Simulation summary

HSEsol predicts that a (100) slab of ordered Cd0.5Hg0.5Te (Pmn21, no. 31) (thickness t = 9.2 Å) has an electron affinity χ of 3.9 eV. PBEsol predicts that the (11-20) surface of ScTlSe2 (R-3m) (7.8 Å film) has an E_vac − E_VBM of 4.8 eV.